Simulation summary

Calculations on RbKSn$_{2}$O$_{3}$ [R-3m, rhombohedral] with SevenNet-0 (machine-learned potential) yield a modulus of rigidity (Hill average) of 12.89 GPa, a Hill Young's modulus E$_{H}$ of 31.38 GPa, a C11 of 63.98 GPa, a C12 of 16.86 GPa, a C13 of -0.18 GPa and a C33 of 27.09 GPa. With rigid-ion Morse (force field), we obtain for Sr$_{2}$ZrSnO$_{6}$ [P4/mmm, tetragonal] a modulus of rigidity (Hill average) of 96.28 GPa, a Hill Young's modulus E$_{H}$ of 242.4 GPa, a C11 of 289.3 GPa, a C12 of 129.7 GPa, a C13 of 79.91 GPa and a C33 of 348.8 GPa. Calculations on VFeBi [F-43m, cubic] with r²SCAN yield a modulus of rigidity (Hill average) of 34.35 GPa, a Hill Young's modulus E$_{H}$ of 95.88 GPa, a C11 of 268.3 GPa, a C12 of 95.39 GPa, a C44 of 16.41 GPa and a Poisson's ratio (Voigt–Reuss–Hill average) of 0.396. With PET-OMat-S (machine-learned potential), we obtain for Pd$_{2}$Pt$_{4}$Ge$_{3}$ [Amm2, orthorhombic] a modulus of rigidity (Hill average) of 32.12 GPa and a Hill Young's modulus E$_{H}$ of 90.64 GPa. With EAM (force field), we obtain for Co$_{3}$Ni$_{2}$Cu [P-3m1, trigonal] a modulus of rigidity (Hill average) of 69.87 GPa, a Hill Young's modulus E$_{H}$ of 183.8 GPa, a C11 of 286.5 GPa, a C12 of 118.4 GPa, a C13 of 94.24 GPa and a C33 of 304.9 GPa. Calculations on ordered Sn$_{0.5}$Si$_{0.4}$Ge$_{0.1}$ [R3m, rhombohedral] with PET-OMat-S (machine-learned potential) yield a modulus of rigidity (Hill average) of 24.76 GPa, a Hill Young's modulus E$_{H}$ of 63.18 GPa, a C11 of 76.45 GPa, a C12 of 27.75 GPa, a C13 of 29.75 GPa and a C33 of 98.12 GPa. With PBEsol, we obtain for Cd3Hg3S2Se4 [P3m1] a modulus of rigidity (Hill average) of 14.51 GPa, a Hill Young's modulus E$_{H}$ of 39.96 GPa, a C11 of 74.21 GPa, a C12 of 47.07 GPa and a C13 of 39.38 GPa. Calculations on IrPd [P4/mmm, tetragonal] with PET-OMat-S (machine-learned potential) yield a modulus of rigidity (Hill average) of 117.0 GPa, a Hill Young's modulus E$_{H}$ of 303.6 GPa, an enthalpy of mixing ΔH$_{mix}$ with respect to pure Fm-3m palladium and Fm-3m iridium of 170.9 meV/atom, a Poisson's ratio (Voigt–Reuss–Hill average) of 0.297, an aggregate compressional wave velocity V$_{P}$ of 4.916 km s⁻¹ and a transverse wave speed c$_{T}$ in a polycrystalline solid of 2.640 km s⁻¹. With PET-OMat-S (machine-learned potential), we obtain for Mo$_{3}$Ni$_{2}$ [C2/m, monoclinic] a modulus of rigidity (Hill average) of 88.42 GPa, a Hill Young's modulus E$_{H}$ of 235.2 GPa, a maximum phonon frequency at Γ (simulation cell) of 261.8 cm^-1, a Poisson's ratio (Voigt–Reuss–Hill average) of 0.330, an aggregate compressional wave velocity V$_{P}$ of 5.960 km s⁻¹ and a transverse wave speed c$_{T}$ in a polycrystalline solid of 3.002 km s⁻¹. With LDA, we obtain for AlIn3N4 [P-43m] a modulus of rigidity (Hill average) of 68.05 GPa, a Hill Young's modulus E$_{H}$ of 178.5 GPa, a C11 of 210.1 GPa, a C12 of 132.1 GPa, a C44 of 98.80 GPa and a Poisson's ratio (Voigt–Reuss–Hill average) of 0.312. With PET-MAD-S 1.6 (machine-learned potential), we obtain for Al$_{12}$P$_{10}$SbAs [Amm2, orthorhombic] a modulus of rigidity (Hill average) of 44.60 GPa, a Hill Young's modulus E$_{H}$ of 111.7 GPa, a maximum phonon frequency at Γ (simulation cell) of 462.3 cm^-1 and a formation energy referenced to the Pmm2 phases of Al$_{6}$P$_{5}$As and Al$_{6}$P$_{5}$Sb of 3.514 meV/atom. With PBEsol+D3, we obtain for In3GaP4 [P-43m] a modulus of rigidity (Hill average) of 35.13 GPa, a Hill Young's modulus E$_{H}$ of 91.08 GPa, a formation energy referenced to the F-43m phases of InP and GaP of 11.54 meV/atom, a Poisson's ratio (Voigt–Reuss–Hill average) of 0.296, a theoretical Vickers hardness (H$_{v}$, empirical model) of 5.304 GPa and an aggregate compressional wave velocity V$_{P}$ of 5.069 km s⁻¹. With MACE-MPA-0 (machine-learned potential), we obtain for Ag$_{6}$Al$_{5}$InO$_{12}$ [P-31m, trigonal] a modulus of rigidity (Hill average) of 64.79 GPa, a Hill Young's modulus E$_{H}$ of 170.1 GPa, a maximum phonon frequency at Γ (simulation cell) of 662.8 cm^-1, a formation energy referenced to the P63/mmc phases of AgInO$_{2}$ and AgAlO$_{2}$ of 20.71 meV/atom, a Poisson's ratio (Voigt–Reuss–Hill average) of 0.313 and an aggregate compressional wave velocity V$_{P}$ of 6.178 km s⁻¹. Calculations on ordered InP$_{0.5}$Sb$_{0.5}$ [R3m, rhombohedral] with PET-OMat-S (machine-learned potential) yield a modulus of rigidity (Hill average) of 20.62 GPa, a Hill Young's modulus E$_{H}$ of 53.42 GPa, a C11 of 75.40 GPa, a C12 of 27.65 GPa, a C13 of 24.90 GPa and a C33 of 86.52 GPa. Calculations on ordered Cs$_{0.25}$Rb$_{0.75}$Au [P4/mmm, tetragonal] with PET-MAD-S 1.6 (machine-learned potential) yield a modulus of rigidity (Hill average) of 10.83 GPa, a Hill Young's modulus E$_{H}$ of 26.10 GPa, a C11 of 28.54 GPa, a C12 of 3.69 GPa, a C13 of 10.86 GPa and a C33 of 25.23 GPa. With PET-OMat-S (machine-learned potential), we obtain for Sc$_{4}$Al$_{3}$Ru [Im-3m, cubic] a modulus of rigidity (Hill average) of 58.13 GPa, a Hill Young's modulus E$_{H}$ of 144.4 GPa, a maximum phonon frequency at Γ (simulation cell) of 377.6 cm^-1, a formation energy referenced to the Pm-3m phases of ScRu and ScAl of -43.38 meV/atom, a Poisson's ratio (Voigt–Reuss–Hill average) of 0.242 and an aggregate compressional wave velocity V$_{P}$ of 6.475 km s⁻¹. Calculations on AlZn$_{3}$ [P6$_{3}$/mmc, hexagonal] with SevenNet-0 (machine-learned potential) yield a modulus of rigidity (Hill average) of 12.47 GPa, a Hill Young's modulus E$_{H}$ of 34.91 GPa, a C11 of 113.0 GPa, a C12 of 67.57 GPa, a C13 of 53.37 GPa and a C33 of 48.25 GPa. With MACE-MPA-0+D3(BJ) (machine-learned potential), we obtain for HfPtSSe3 [Pm] a modulus of rigidity (Hill average) of 22.13 GPa, a Hill Young's modulus E$_{H}$ of 57.22 GPa and a Poisson's ratio (Voigt–Reuss–Hill average) of 0.293. With MACE-MPA-0 (machine-learned potential), we obtain for Zr$_{2}$TiSiO$_{8}$ [I-4m2, tetragonal] a modulus of rigidity (Hill average) of 71.30 GPa, a Hill Young's modulus E$_{H}$ of 190.6 GPa, a C11 of 332.6 GPa, a C12 of 71.85 GPa, a C13 of 137.6 GPa and a C33 of 424.1 GPa. With MACE-MPA-0 (machine-learned potential), we obtain for ordered Zn$_{0.25}$Cd$_{0.75}$O [P-43m, cubic] a modulus of rigidity (Hill average) of 21.09 GPa, a Hill Young's modulus E$_{H}$ of 59.05 GPa, a formation energy referenced to the F-43m phases of CdO and ZnO of 9.428 meV/atom, a Poisson's ratio (Voigt–Reuss–Hill average) of 0.400, an aggregate compressional wave velocity V$_{P}$ of 4.535 km s⁻¹ and a transverse wave speed c$_{T}$ in a polycrystalline solid of 1.849 km s⁻¹. Calculations on MoReNi$_{4}$ [C2/m, monoclinic] with PET-OMat-S (machine-learned potential) yield a modulus of rigidity (Hill average) of 108.2 GPa and a Hill Young's modulus E$_{H}$ of 282.5 GPa. With SevenNet-0 (machine-learned potential), we obtain for In$_{2}$Ga$_{2}$As$_{3}$N [Fmm2, orthorhombic] a modulus of rigidity (Hill average) of 16.92 GPa, a Hill Young's modulus E$_{H}$ of 45.35 GPa, a maximum phonon frequency at Γ (simulation cell) of 343.3 cm^-1 and a formation energy referenced to the P-4m2 phases of InGaN$_{2}$ and InGaAs$_{2}$ of 149.5 meV/atom. Calculations on ordered Hf$_{0.5}$Zr$_{0.5}$Cl$_{4}$ [P2, monoclinic] with LDA yield a modulus of rigidity (Hill average) of 12.32 GPa, a Hill Young's modulus E$_{H}$ of 32.04 GPa, a maximum phonon frequency at Γ (simulation cell) of 412.0 cm^-1 and a Poisson's ratio (Voigt–Reuss–Hill average) of 0.300. Calculations on TaWMoP3 [Cm] with PET-OMAD-S (machine-learned potential) yield a modulus of rigidity (Hill average) of 115.5 GPa, a Hill Young's modulus E$_{H}$ of 294.4 GPa and a Poisson's ratio (Voigt–Reuss–Hill average) of 0.275. With EAM (force field), we obtain for CoPtNi [P3m1, trigonal] a modulus of rigidity (Hill average) of 57.76 GPa, a Hill Young's modulus E$_{H}$ of 157.1 GPa, a C11 of 288.1 GPa, a C12 of 155.9 GPa, a C13 of 129.3 GPa and a C33 of 280.5 GPa. With MACE-MPA-0 (machine-learned potential), we obtain for NbW$_{4}$ [R-3m, rhombohedral] a modulus of rigidity (Hill average) of 132.5 GPa, a Hill Young's modulus E$_{H}$ of 352.2 GPa, a C11 of 512.6 GPa, a C12 of 249.9 GPa, a C13 of 268.6 GPa and a C33 of 489.8 GPa. Calculations on Sb$_{2}$SeTe$_{2}$ [Pm, monoclinic] with MACE-MPA-0+D3(BJ) (machine-learned potential) yield a modulus of rigidity (Hill average) of 16.66 GPa and a Hill Young's modulus E$_{H}$ of 42.78 GPa. Calculations on Sr3CaHg2Sn2 [P-4m2] with PBE yield a modulus of rigidity (Hill average) of 23.93 GPa, a Hill Young's modulus E$_{H}$ of 57.42 GPa, a maximum phonon frequency at Γ (simulation cell) of 146.5 cm^-1, a formation energy referenced to the Fm-3m phases of Sr$_{2}$HgSn and Ca$_{2}$HgSn of 6.089 meV/atom, a Poisson's ratio (Voigt–Reuss–Hill average) of 0.200 and an aggregate compressional wave velocity V$_{P}$ of 3.234 km s⁻¹. Calculations on Si$_{4}$GeC$_{3}$ [P-43m, cubic] with PET-OMat-S (machine-learned potential) yield a modulus of rigidity (Hill average) of 113.5 GPa, a Hill Young's modulus E$_{H}$ of 273.8 GPa, a formation energy referenced to the F-43m phases of SiGe and SiC of 379.3 meV/atom, a Poisson's ratio (Voigt–Reuss–Hill average) of 0.206, a theoretical Vickers hardness (H$_{v}$, empirical model) of 17.14 GPa and an aggregate compressional wave velocity V$_{P}$ of 9.271 km s⁻¹. With PET-MAD-S 1.6 (machine-learned potential), we obtain for Ca6N2AsP [Pmn21] a modulus of rigidity (Hill average) of 42.32 GPa, a Hill Young's modulus E$_{H}$ of 103.8 GPa, a maximum phonon frequency at Γ (simulation cell) of 501.1 cm^-1, a formation energy referenced to the Pnma phases of Ca$_{3}$NAs and Ca$_{3}$NP of 2.676 meV/atom, a Poisson's ratio (Voigt–Reuss–Hill average) of 0.226 and an aggregate compressional wave velocity V$_{P}$ of 6.366 km s⁻¹. Calculations on SnSi$_{2}$GeO$_{8}$ [P-1, triclinic] with rigid-ion Morse (force field) yield a modulus of rigidity (Hill average) of 137.9 GPa, a Hill Young's modulus E$_{H}$ of 354.2 GPa, a maximum phonon frequency at Γ (simulation cell) of 971.1 cm^-1, a formation energy referenced to the C2/m phases of SnSi$_{3}$O$_{8}$ and SnGe$_{3}$O$_{8}$ of 5.588 meV/atom, a Poisson's ratio (Voigt–Reuss–Hill average) of 0.284 and an aggregate compressional wave velocity V$_{P}$ of 9.126 km s⁻¹. Calculations on Ca$_{3}$Ag$_{3}$As$_{2}$P [P-62m, hexagonal] with RPBE (remark: doubtful) yield a modulus of rigidity (Hill average) of 35.75 GPa, a Hill Young's modulus E$_{H}$ of 88.56 GPa, a C11 of 102.8 GPa, a C12 of 33.88 GPa, a C13 of 32.38 GPa and a C33 of 105.5 GPa.